crystal, space group, method, DOS near EF (about ±0.2 eV) [states/eV per atom]
YbTiWO₆, "P4mm, no. 99", DFT (PBE), 0.623